Relaxed structures from a DFT study of interstitial Cl in MgZnO2 (Pmc21)

They can include metastable forms and reference structures, such as a clean host or a free molecule. Learned potentials proposed many of the starting structures, and made any amorphous part.

A periodic cell (ClMg40O80Zn40, charge -1), relaxed in r2SCAN:
161
Lattice="13.0582 0 0 6.5291 5.614 -10.3053 6.5291 11.228 5.1527" pbc="T T T"
Mg 19.431 10.136 -8.01
Mg 16.5 10.388 -7.853
Mg 6.536 4.66 -7.719
Mg 9.796 4.691 -7.688
Mg 13.044 4.697 -7.672
Mg 16.316 4.682 -7.715
Zn 17.938 7.436 -7.709
Zn 8.156 7.486 -7.714
Zn 11.426 7.503 -7.679
Zn 14.702 7.539 -7.704
Mg 9.764 10.271 -7.696
Mg 13.088 10.271 -7.69
O 14.781 9.422 -7.174
O 21.133 9.386 -7.192
O 6.536 6.513 -7.108
O 16.298 6.526 -7.101
O 9.791 6.555 -7.071
O 13.062 6.568 -7.064
O 17.952 9.249 -7.052
O 11.42 9.385 -7.113
O 13.039 12.15 -7.11
O 22.904 12.164 -7.109
O 16.197 12.206 -7.006
Cl 19.771 12.219 -6.7
Zn 4.903 3.777 -5.156
Zn 8.08 9.389 -5.2
Zn 14.753 9.388 -5.2
Mg 13.068 12.201 -5.154
Zn 17.951 14.899 -5.151
Zn 8.167 3.782 -5.109
Zn 14.668 3.83 -5.051
Mg 6.522 6.602 -5.139
Mg 9.793 6.605 -5.085
Mg 13.042 6.613 -5.077
Mg 16.314 6.609 -5.135
Zn 11.412 9.375 -5.108
Zn 17.971 9.374 -5.114
Mg 16.319 12.19 -5.086
Mg 22.834 12.218 -5.136
Zn 14.69 14.973 -5.136
Zn 21.214 14.981 -5.093
Zn 24.485 14.986 -5.142
Zn 11.431 3.805 -5.015
O 9.737 10.338 -4.596
O 13.09 10.327 -4.598
O 11.431 13.1 -4.56
O 6.519 4.727 -4.548
O 9.773 4.727 -4.488
O 16.346 4.732 -4.549
O 8.146 7.511 -4.546
O 11.414 7.513 -4.493
O 14.691 7.516 -4.533
O 17.948 7.472 -4.516
O 16.341 10.323 -4.48
O 14.675 13.108 -4.512
O 13.056 15.927 -4.539
O 16.341 15.889 -4.518
O 19.555 15.885 -4.5
O 22.858 15.946 -4.54
O 13.055 4.749 -4.427
O 17.896 13.109 -4.372
O 21.309 13.166 -4.356
O 19.577 10.241 -4.343
Mg 19.608 12.192 -4.328
Zn 14.693 1.835 -2.618
Zn 8.114 1.851 -2.558
Zn 11.435 1.882 -2.582
Mg 6.502 4.684 -2.582
Mg 16.353 4.669 -2.592
Mg 9.752 10.308 -2.626
Mg 13.09 10.311 -2.635
Zn 11.445 13.104 -2.577
Zn 4.898 1.878 -2.547
Mg 9.748 4.647 -2.502
Zn 8.185 7.475 -2.545
Zn 14.638 7.476 -2.536
Zn 17.926 7.466 -2.543
Mg 16.31 10.261 -2.53
Zn 14.687 13.122 -2.543
Mg 13.078 4.667 -2.406
Zn 11.413 7.542 -2.436
Mg 19.575 10.147 -2.396
Zn 17.831 13.178 -2.396
Zn 21.331 13.196 -2.384
O 14.765 3.7 -2.082
O 11.424 9.496 -2.115
O 19.589 12.144 -2.086
O 8.084 3.723 -2.026
O 11.401 3.738 -2.023
O 4.899 3.756 -1.962
O 16.292 6.521 -1.954
O 14.669 9.373 -1.966
O 13.064 12.164 -1.96
O 11.42 14.987 -1.991
O 14.699 14.998 -1.955
O 6.522 6.543 -1.948
O 9.785 6.517 -1.948
O 13.035 6.553 -1.891
O 17.9 9.332 -1.9
O 8.206 9.35 -1.915
O 9.837 12.148 -1.916
O 16.276 12.122 -1.888
O 17.95 15.042 -1.873
O 21.21 15.061 -1.898
Zn 14.855 3.606 -0.085
Zn 11.408 9.638 -0.129
Mg 19.582 12.184 -0.055
Mg 3.291 0.901 0.013
Mg 6.497 0.904 0.032
Mg 9.783 0.986 0.02
Mg 13.057 0.963 0.002
Zn 4.898 3.725 0.037
Zn 8.021 3.658 -0.029
Zn 11.38 3.767 -0.008
Mg 16.272 6.535 0.005
Mg 6.537 6.555 0.025
Zn 14.627 9.35 0.003
Mg 9.799 12.24 0.042
Mg 13.066 12.241 0.005
Mg 9.889 6.492 0.062
Mg 12.855 6.499 0.133
Zn 8.232 9.315 0.067
Zn 17.906 9.333 0.075
Mg 16.294 12.169 0.07
O 13.221 4.478 0.297
O 11.333 7.82 0.274
O 9.622 4.549 0.445
O 21.189 13.117 0.533
O 1.672 1.769 0.604
O 4.89 1.837 0.624
O 8.111 1.793 0.612
O 11.426 1.856 0.603
O 3.285 4.68 0.634
O 6.484 4.693 0.643
O 8.185 7.438 0.62
O 17.924 7.445 0.6
O 14.62 7.451 0.605
O 19.583 10.308 0.56
O 13.075 10.397 0.627
O 11.434 13.132 0.613
O 14.688 13.12 0.61
O 17.959 13.082 0.561
O 16.279 10.292 0.66
O 9.755 10.41 0.655
O 11.535 5.759 1.55
Zn 11.189 7.512 2.33
Zn 14.954 7.66 2.491
Mg 19.586 10.29 2.548
Zn 4.936 7.492 2.583
Zn 8.124 7.496 2.603
Mg 13.031 10.247 2.583
Mg 9.791 10.269 2.602
Mg 16.333 10.33 2.623
O 11.406 9.305 3.159
O 8.139 9.399 3.175
O 14.709 9.437 3.215
O 17.957 9.387 3.16
O 9.8 12.138 3.193
O 13.026 12.11 3.215
O 19.586 12.148 3.171
O 16.317 12.187 3.192

A periodic cell (ClMg16O32Zn16, charge +1), relaxed in r2SCAN with forces of up to 0.16 eV/Å left:
65
Lattice="-6.5291 5.614 5.1527 -6.5291 5.614 -5.1527 -6.5291 -5.614 5.1527" pbc="T T T"
Mg -6.528 4.691 -2.543
O -8.186 3.833 -1.955
O -4.874 3.824 -1.964
O -9.802 6.524 -1.894
Mg -9.723 0.933 0.003
Mg -3.347 0.941 0.005
Zn -11.163 3.587 -0.02
Zn -8.137 3.769 0.033
Zn -4.931 3.761 0.027
Mg -9.772 6.574 0.044
Zn -11.385 9.494 0.028
Mg -13.051 0.978 0.055
O -13.028 3.964 0.522
O -11.385 7.574 0.539
O -11.358 1.766 0.632
O -6.533 4.717 0.632
O -8.212 1.93 0.709
O -4.859 1.927 0.71
O -9.778 4.72 0.665
O -13.042 10.338 0.651
Mg -6.534 0.961 0.77
O -13.46 5.361 0.891
Mg -13.079 4.375 2.529
Zn -14.928 7.677 2.465
Zn -11.182 7.673 2.462
Mg -9.766 -0.899 2.601
Mg -3.29 -0.901 2.582
Zn -14.712 1.814 2.61
Zn -11.4 1.829 2.612
Mg -16.287 4.673 2.6
Mg -9.815 4.682 2.622
Mg -6.52 4.704 2.597
Zn -8.292 1.987 2.677
Zn -4.764 1.982 2.673
Mg -6.528 -1.05 2.756
O -6.529 0.958 3.023
O -8.212 -1.898 3.203
O -4.839 -1.895 3.199
O -13.052 0.939 3.206
O -14.725 3.685 3.233
O -11.407 3.716 3.209
O -8.156 3.84 3.207
O -4.889 3.832 3.212
O -16.313 6.547 3.186
O -9.793 6.556 3.191
O -9.784 0.92 3.265
Cl -13.047 6.62 3.462
Mg -6.544 1.299 4.991
Zn -8.404 -2.059 5.135
Mg -9.772 0.945 5.212
Mg -13.046 0.961 5.168
Zn -14.658 3.723 5.22
Zn -11.463 3.72 5.204
Zn -8.194 3.933 5.179
O -8.209 2.041 5.696
O -8.229 -3.882 5.79
O -9.826 -0.93 5.794
O -14.673 1.841 5.783
O -11.417 1.839 5.774
O -16.261 4.714 5.798
O -9.871 4.723 5.783
O -13.058 4.628 5.932
Zn -14.655 1.84 7.749
Zn -11.445 1.848 7.739
O -13.047 0.938 8.395

A periodic cell (ClMg40O80Zn40, charge +1), relaxed in r2SCAN:
161
Lattice="13.0582 0 0 6.5291 5.614 -10.3053 6.5291 11.228 5.1527" pbc="T T T"
Mg 16.317 4.635 -7.812
Mg 6.546 4.687 -7.711
Mg 9.794 4.661 -7.725
Mg 13.032 4.683 -7.682
Zn 8.18 7.495 -7.746
Zn 11.411 7.494 -7.74
Zn 14.646 7.513 -7.673
Zn 18.005 7.514 -7.689
Mg 9.791 10.29 -7.747
Mg 13.064 10.254 -7.717
Mg 16.329 10.278 -7.726
Mg 19.595 10.272 -7.736
O 16.328 6.516 -7.245
O 11.413 9.375 -7.156
O 21.229 9.373 -7.156
O 13.073 12.14 -7.155
O 19.61 12.149 -7.161
O 6.556 6.545 -7.118
O 9.793 6.531 -7.126
O 13.031 6.546 -7.105
O 14.707 9.385 -7.113
O 17.96 9.387 -7.128
O 16.338 12.142 -7.102
O 22.853 12.172 -7.14
Zn 4.894 3.749 -5.186
Zn 14.699 3.75 -5.176
Mg 6.543 6.59 -5.159
Mg 9.8 6.576 -5.158
Mg 16.33 6.551 -5.25
Zn 11.41 9.348 -5.175
Zn 8.173 9.351 -5.172
Mg 13.062 12.166 -5.196
Mg 19.592 12.163 -5.197
Mg 22.848 12.172 -5.163
Zn 14.716 14.987 -5.174
Zn 17.929 14.988 -5.168
Zn 8.14 3.808 -5.141
Zn 11.44 3.758 -5.131
Mg 13.045 6.575 -5.147
Zn 14.718 9.37 -5.119
Zn 17.935 9.372 -5.141
Mg 16.33 12.176 -5.114
Zn 21.036 14.888 -5.011
Zn 24.616 14.902 -5.024
O 22.845 15.914 -4.704
O 6.5 4.723 -4.566
O 13.072 4.697 -4.561
O 16.326 4.701 -4.59
O 8.171 7.479 -4.567
O 11.423 7.481 -4.558
O 14.709 7.451 -4.64
O 17.943 7.467 -4.624
O 9.792 10.31 -4.558
O 13.044 10.309 -4.605
O 19.596 10.305 -4.586
O 14.67 13.103 -4.616
O 17.987 13.102 -4.607
O 9.799 4.704 -4.547
O 16.334 10.312 -4.482
O 11.431 13.043 -4.546
O 21.214 13.033 -4.522
O 16.318 15.938 -4.545
O 13.094 15.954 -4.532
O 19.525 15.963 -4.494
Zn 14.692 7.422 -2.665
Zn 17.949 7.438 -2.655
Mg 13.012 10.287 -2.653
Zn 4.901 1.878 -2.583
Zn 11.378 1.852 -2.556
Zn 14.684 1.876 -2.587
Mg 13.059 4.644 -2.585
Mg 6.521 4.653 -2.596
Mg 9.795 4.662 -2.573
Mg 16.323 4.656 -2.61
Zn 8.171 7.474 -2.586
Zn 11.429 7.486 -2.575
Mg 9.79 10.267 -2.592
Mg 19.614 10.29 -2.637
Zn 14.635 13.138 -2.647
Zn 18.006 13.129 -2.633
Zn 8.167 1.876 -2.543
Mg 16.308 10.287 -2.473
Zn 11.427 13.069 -2.544
Zn 21.216 13.068 -2.526
O 14.614 9.315 -2.138
O 16.318 12.246 -2.122
O 11.426 3.749 -1.997
O 4.891 3.76 -2.001
O 8.155 3.774 -1.987
O 14.697 3.755 -2.004
O 6.53 6.529 -1.987
O 9.8 6.532 -1.971
O 13.061 6.519 -1.984
O 16.326 6.531 -1.999
O 17.999 9.339 -2.032
O 8.159 9.361 -2.001
O 11.417 9.37 -1.99
O 9.796 12.129 -1.957
O 13.07 12.133 -1.967
O 19.573 12.13 -1.958
O 11.424 14.983 -2.05
O 14.688 14.99 -1.978
O 17.947 14.979 -1.964
O 21.219 14.983 -2.037
O 9.769 1.012 -1.775
Zn 18.469 9.072 -0.202
Zn 14.369 9.225 -0.206
Mg 16.271 12.473 -0.189
O 15.921 10.528 -0.114
Mg 3.263 0.963 -0.015
Mg 6.509 0.976 0.007
Mg 13.072 0.976 -0.017
Zn 4.886 3.748 -0.008
Zn 8.171 3.739 -0.003
Zn 14.705 3.748 -0.01
Zn 11.442 3.755 -0.008
Mg 6.609 6.459 -0.014
Mg 9.826 6.547 -0.003
Mg 13.067 6.538 -0.008
Mg 16.345 6.574 -0.032
Zn 8.278 9.322 -0.019
Zn 11.399 9.343 0
Mg 9.797 12.19 0.014
Mg 13.07 12.189 0.011
Mg 19.582 12.175 0.013
Mg 9.795 1.092 0.207
O 1.642 1.869 0.573
O 4.878 1.871 0.582
O 8.106 1.889 0.648
O 11.486 1.897 0.633
O 6.538 4.638 0.621
O 3.264 4.716 0.59
O 9.804 4.683 0.606
O 13.073 4.688 0.599
O 18.044 7.365 0.568
O 8.189 7.45 0.58
O 11.449 7.467 0.586
O 14.702 7.487 0.562
O 9.822 10.325 0.615
O 13.008 10.316 0.622
O 19.721 10.293 0.599
O 11.433 13.105 0.572
O 17.933 13.08 0.595
O 21.214 13.1 0.569
O 14.662 13.16 0.619
Cl 16.809 10.03 1.222
Zn 4.914 7.455 2.565
Zn 8.19 7.475 2.581
Zn 11.432 7.483 2.587
Zn 14.699 7.523 2.559
Mg 6.545 10.269 2.578
Mg 9.796 10.283 2.577
Mg 13.049 10.275 2.589
O 17.982 9.342 3.243
O 8.171 9.364 3.154
O 11.416 9.369 3.161
O 13.056 12.146 3.186
O 19.571 12.141 3.16
O 9.79 12.154 3.163
O 14.605 9.342 3.304
Mg 16.264 10.305 3.523

A periodic cell (ClMg40O80Zn40, charge +1), relaxed in r2SCAN:
161
Lattice="13.0582 0 0 6.5291 5.614 -10.3053 6.5291 11.228 5.1527" pbc="T T T"
Mg 19.555 9.97 -7.757
Mg 16.313 4.648 -7.72
Mg 6.526 4.653 -7.73
Mg 9.788 4.658 -7.716
Mg 13.05 4.674 -7.705
Zn 8.18 7.432 -7.727
Zn 17.911 7.412 -7.724
Zn 11.421 7.488 -7.711
Zn 14.677 7.485 -7.711
Mg 9.789 10.272 -7.707
Mg 13.055 10.27 -7.709
Mg 16.329 10.257 -7.727
O 6.524 6.525 -7.126
O 9.804 6.519 -7.113
O 13.046 6.54 -7.106
O 16.284 6.504 -7.112
O 17.9 9.283 -7.087
O 21.243 9.322 -7.115
O 11.419 9.372 -7.135
O 14.689 9.37 -7.138
O 13.059 12.14 -7.109
O 16.292 12.14 -7.115
O 22.888 12.153 -7.109
Cl 19.597 12.245 -6.879
Zn 4.904 3.76 -5.157
Zn 8.153 3.759 -5.151
Mg 6.527 6.571 -5.152
Mg 16.315 6.568 -5.152
Zn 14.691 9.367 -5.153
Zn 11.43 3.783 -5.099
Zn 14.672 3.786 -5.099
Mg 9.791 6.572 -5.148
Mg 13.051 6.586 -5.136
Zn 17.946 9.341 -5.106
Zn 8.155 9.353 -5.124
Zn 11.416 9.368 -5.147
Mg 13.058 12.184 -5.143
Mg 16.321 12.183 -5.136
Mg 22.85 12.194 -5.13
Zn 14.684 14.968 -5.143
Zn 17.959 14.955 -5.12
Zn 21.195 14.951 -5.123
Zn 24.482 14.97 -5.141
O 16.33 4.7 -4.552
O 8.16 7.466 -4.555
O 11.415 7.489 -4.563
O 14.692 7.486 -4.569
O 17.948 7.452 -4.551
O 13.055 10.313 -4.556
O 11.43 13.086 -4.557
O 14.687 13.085 -4.558
O 6.526 4.704 -4.542
O 9.779 4.705 -4.543
O 13.051 4.728 -4.495
O 9.781 10.321 -4.547
O 16.322 10.317 -4.534
O 13.056 15.909 -4.546
O 16.325 15.898 -4.536
O 19.579 15.919 -4.527
O 22.832 15.885 -4.54
O 19.581 10.226 -4.425
Mg 19.583 12.172 -4.419
O 17.892 13.114 -4.448
O 21.273 13.114 -4.445
Zn 4.898 1.89 -2.556
Zn 8.144 1.889 -2.555
Zn 11.437 1.86 -2.612
Zn 14.665 1.864 -2.615
Mg 6.521 4.669 -2.574
Mg 9.769 4.659 -2.585
Mg 16.336 4.665 -2.599
Zn 8.173 7.457 -2.573
Zn 11.405 7.501 -2.588
Zn 14.706 7.5 -2.597
Zn 17.947 7.459 -2.576
Mg 9.791 10.276 -2.58
Mg 13.057 10.288 -2.593
Mg 16.315 10.274 -2.57
Zn 11.444 13.1 -2.571
Zn 14.673 13.102 -2.572
Mg 13.051 4.675 -2.523
Mg 19.585 10.143 -2.459
Zn 17.84 13.152 -2.461
Zn 21.324 13.151 -2.459
O 19.582 12.123 -2.139
O 11.401 3.744 -2.018
O 4.894 3.77 -1.968
O 8.144 3.766 -1.973
O 14.709 3.75 -2.028
O 6.529 6.537 -1.959
O 9.808 6.52 -1.97
O 16.31 6.523 -1.979
O 13.06 6.569 -1.981
O 11.431 9.387 -2.002
O 14.678 9.378 -1.994
O 13.058 12.146 -1.958
O 11.421 14.979 -1.988
O 14.687 14.979 -1.983
O 8.204 9.331 -1.948
O 17.907 9.331 -1.946
O 9.833 12.129 -1.928
O 16.278 12.127 -1.922
O 17.952 15.013 -1.937
O 21.204 15.01 -1.938
Zn 11.199 3.561 -0.08
Zn 14.918 3.589 -0.088
Mg 13.042 6.907 -0.079
Mg 19.583 12.185 -0.093
Mg 3.293 0.908 0.005
Mg 9.731 0.896 0.003
Mg 13.045 0.937 0
Mg 6.512 0.951 0.022
Zn 4.913 3.746 0.014
Zn 8.111 3.736 0.013
Mg 9.813 6.547 -0.008
Mg 6.538 6.574 0.009
Mg 16.337 6.571 -0.026
Zn 8.194 9.346 0.034
Zn 17.931 9.351 0.035
Zn 11.39 9.515 -0.033
Zn 14.714 9.472 -0.027
Mg 9.797 12.224 0.033
Mg 13.058 12.223 0.01
Mg 16.309 12.209 0.038
O 17.975 13.094 0.545
O 21.187 13.099 0.544
O 11.361 1.736 0.603
O 1.663 1.769 0.592
O 4.886 1.866 0.601
O 8.139 1.854 0.601
O 13.082 3.948 0.556
O 3.264 4.713 0.622
O 6.512 4.711 0.627
O 9.752 4.671 0.604
O 8.179 7.462 0.602
O 17.957 7.47 0.604
O 11.353 7.644 0.56
O 14.749 7.572 0.558
O 13.063 10.349 0.616
O 16.336 10.344 0.643
O 19.589 10.324 0.553
O 9.766 10.37 0.644
O 11.429 13.114 0.61
O 14.685 13.112 0.612
O 12.617 5.332 0.914
Zn 11.141 7.663 2.476
Zn 14.973 7.663 2.476
Mg 19.587 10.285 2.545
Zn 4.94 7.495 2.588
Zn 8.125 7.489 2.586
Mg 9.761 10.335 2.605
Mg 13.052 10.302 2.589
Mg 16.348 10.331 2.606
O 8.153 9.375 3.16
O 11.397 9.436 3.192
O 14.708 9.433 3.185
O 17.96 9.379 3.161
O 19.582 12.147 3.173
O 9.778 12.192 3.188
O 13.049 12.161 3.205
O 16.322 12.187 3.185

A periodic cell (ClMg16O32Zn16, atomic moments summing to 0.9 μB), relaxed in r2SCAN with forces of up to 0.13 eV/Å left:
65
Lattice="-6.5291 5.614 5.1527 -6.5291 5.614 -5.1527 -6.5291 -5.614 5.1527" pbc="T T T"
Mg -6.53 4.651 -2.577
O -8.164 3.707 -2.016
O -4.891 3.777 -2.014
O -9.763 6.482 -1.92
Mg -9.737 0.911 0.05
Mg -13.016 1.015 0.027
Mg -3.297 1.029 0.027
Zn -11.217 3.61 -0.026
Zn -8.155 3.684 0
Zn -5.014 3.651 -0.023
Mg -9.773 6.531 0.021
Zn -11.395 9.414 0.009
O -12.919 4.5 0.272
O -11.462 7.45 0.53
O -9.752 4.685 0.643
O -6.566 4.678 0.598
O -13.006 10.382 0.622
O -11.359 1.804 0.665
O -8.202 1.88 0.763
O -4.862 1.882 0.788
Mg -6.526 0.904 0.872
O -14.486 5.739 1.45
Mg -13.134 4.487 2.335
Zn -14.851 7.527 2.37
Zn -11.141 7.64 2.43
Mg -3.248 -0.951 2.536
Mg -16.157 4.715 2.5
Mg -9.772 -0.916 2.631
Zn -14.672 1.803 2.623
Mg -9.816 4.689 2.602
Mg -6.46 4.693 2.562
Zn -11.407 1.847 2.651
Zn -8.248 1.994 2.764
Zn -4.774 1.968 2.759
Mg -6.491 -1.072 2.884
O -6.532 0.936 3.099
O -11.469 3.764 3.145
O -8.211 -1.909 3.213
O -4.78 -1.928 3.172
O -13.036 0.883 3.208
O -14.656 3.646 3.245
O -8.133 3.884 3.151
O -4.804 3.853 3.198
O -16.325 6.565 3.24
O -9.745 6.561 3.2
O -9.78 0.92 3.271
Cl -12.914 6.6 3.572
Zn -8.156 4.037 5.104
Zn -8.264 -1.877 5.182
Mg -13.035 0.933 5.167
Mg -9.718 0.891 5.239
Mg -6.652 0.921 5.184
Zn -14.628 3.728 5.22
Zn -11.464 3.745 5.163
O -8.207 2.189 5.549
O -9.963 -1.032 5.68
O -11.388 1.837 5.735
O -9.854 4.777 5.733
O -8.15 -3.757 5.786
O -14.678 1.82 5.766
O -16.276 4.665 5.818
O -13.039 4.575 6.022
Zn -11.407 1.844 7.704
Zn -14.623 1.857 7.732
O -13.015 0.935 8.363

A periodic cell (ClMg40O80Zn40, atomic moments summing to 0.9 μB), relaxed in r2SCAN:
161
Lattice="13.0582 0 0 6.5291 5.614 -10.3053 6.5291 11.228 5.1527" pbc="T T T"
Mg 16.327 4.624 -7.802
Zn 11.396 7.483 -7.753
Mg 6.543 4.701 -7.675
Mg 9.79 4.662 -7.73
Mg 13.055 4.698 -7.701
Zn 8.164 7.493 -7.743
Zn 14.646 7.521 -7.658
Zn 17.986 7.523 -7.676
Mg 9.776 10.287 -7.745
Mg 13.05 10.254 -7.711
Mg 16.309 10.291 -7.69
Mg 19.579 10.267 -7.734
O 16.326 6.506 -7.233
O 11.395 9.363 -7.169
O 13.053 12.138 -7.166
O 19.608 12.145 -7.169
O 9.778 6.533 -7.126
O 6.541 6.561 -7.088
O 13.021 6.552 -7.117
O 14.688 9.386 -7.089
O 17.945 9.395 -7.107
O 21.213 9.371 -7.147
O 16.326 12.156 -7.07
O 22.84 12.161 -7.137
Zn 4.913 3.703 -5.177
Zn 14.699 3.738 -5.178
Mg 16.335 6.526 -5.238
Mg 9.781 6.587 -5.158
Mg 13.028 6.56 -5.161
Zn 11.388 9.342 -5.189
Zn 8.141 9.356 -5.159
Mg 13.046 12.169 -5.206
Mg 19.604 12.162 -5.207
Mg 22.848 12.167 -5.16
Zn 14.695 15 -5.173
Zn 17.938 15.001 -5.172
Zn 8.143 3.815 -5.129
Zn 11.432 3.778 -5.149
Mg 6.52 6.599 -5.13
Zn 14.689 9.347 -5.071
Zn 17.902 9.39 -5.114
Mg 16.327 12.2 -5.062
Zn 21.081 14.895 -5.023
Zn 24.64 14.882 -4.957
O 14.701 7.405 -4.67
O 22.856 15.905 -4.681
O 6.493 4.727 -4.553
O 13.078 4.69 -4.561
O 16.341 4.67 -4.588
O 8.155 7.483 -4.553
O 11.413 7.475 -4.563
O 17.922 7.477 -4.596
O 9.77 10.301 -4.558
O 13.007 10.31 -4.63
O 19.572 10.311 -4.565
O 14.641 13.12 -4.624
O 18.016 13.12 -4.638
O 9.8 4.727 -4.543
O 16.297 10.322 -4.477
O 11.422 13.013 -4.504
O 21.219 13.032 -4.519
O 16.319 15.939 -4.549
O 13.107 15.976 -4.482
O 19.55 15.963 -4.509
Zn 14.663 7.33 -2.686
Mg 12.963 10.264 -2.675
Zn 18.069 13.183 -2.661
Zn 4.931 1.847 -2.608
Zn 11.353 1.829 -2.584
Zn 14.676 1.845 -2.591
Mg 13.042 4.607 -2.59
Mg 16.323 4.619 -2.609
Mg 6.516 4.652 -2.58
Mg 9.786 4.656 -2.574
Zn 8.142 7.474 -2.568
Zn 11.411 7.467 -2.578
Zn 17.916 7.461 -2.616
Mg 9.75 10.259 -2.589
Mg 19.556 10.286 -2.607
Zn 14.632 13.152 -2.648
Zn 8.204 1.865 -2.542
Mg 16.201 10.319 -2.456
Zn 11.435 13.042 -2.514
Zn 21.222 13.062 -2.528
O 14.513 9.196 -2.281
O 16.378 12.353 -2.244
O 4.893 3.729 -2.003
O 11.406 3.728 -1.993
O 14.688 3.73 -2.006
O 8.15 3.772 -1.975
O 6.499 6.53 -1.971
O 9.772 6.524 -1.964
O 13.019 6.469 -1.98
O 16.313 6.488 -1.995
O 11.369 9.35 -1.999
O 8.118 9.361 -1.998
O 17.919 9.363 -2.014
O 13.085 12.111 -1.982
O 11.429 14.968 -2.037
O 14.685 15.004 -1.964
O 17.967 15.026 -1.979
O 21.224 14.98 -2.034
O 9.79 12.117 -1.947
O 19.581 12.137 -1.95
O 9.78 1.004 -1.734
O 15.406 10.743 -0.597
Zn 14.356 9.191 -0.245
Mg 16.278 12.444 -0.243
Zn 18.261 9.183 -0.129
Mg 3.259 0.959 -0.027
Mg 6.521 0.976 -0.003
Mg 13.058 0.974 -0.014
Zn 4.883 3.743 -0.009
Zn 8.16 3.747 0.005
Zn 11.419 3.747 -0.007
Zn 14.693 3.743 -0.012
Mg 6.554 6.504 0.01
Mg 9.788 6.537 0.005
Mg 13.031 6.52 -0.005
Mg 16.317 6.569 -0.028
Zn 8.218 9.318 -0.011
Zn 11.36 9.313 -0.006
Mg 13.18 12.103 0.003
Mg 9.82 12.167 0.022
Mg 19.578 12.179 0.022
Mg 9.788 1.07 0.223
O 14.668 7.465 0.548
O 11.494 13.05 0.549
O 1.637 1.863 0.573
O 4.878 1.861 0.569
O 3.254 4.706 0.59
O 6.52 4.659 0.618
O 9.791 4.678 0.635
O 13.059 4.67 0.602
O 8.163 7.447 0.595
O 11.414 7.437 0.594
O 17.981 7.411 0.586
O 12.945 10.248 0.639
O 9.785 10.303 0.61
O 19.684 10.293 0.602
O 17.939 13.125 0.567
O 21.23 13.088 0.568
O 14.699 13.195 0.638
O 8.103 1.896 0.662
O 11.479 1.896 0.651
Cl 16.741 10.337 1.153
Zn 14.697 7.525 2.545
Zn 4.891 7.497 2.583
Zn 8.175 7.48 2.601
Zn 11.418 7.482 2.597
Mg 6.508 10.249 2.58
Mg 9.795 10.273 2.569
Mg 13.069 10.252 2.588
O 8.164 9.377 3.155
O 11.418 9.372 3.162
O 9.8 12.149 3.151
O 13.082 12.131 3.18
O 19.557 12.132 3.161
O 14.643 9.333 3.301
O 18.058 9.285 3.385
Mg 16.347 10.266 3.468
